formula  case  theory  remark  cobalt–hydrogen bond length [Å]  min. Co-Co bond distance [Å]  largest bonded Co–Co distance [Å]  Co–Al bond length to the adsorbate [Å]
pristine cobalt (0001) substrate  surface Co atom (bonded to H and 9 Co, and to Al of the adsorbate; level with the adsorbate-free surface's top heavy atom) beside the adsorbed product of the step AlHMe2 → AlMe2* + H*, adsorbed at an areal density of 1.19/nm²  r²SCAN+rVV10  the product may have lower forms  1.71  2.41  2.51  2.50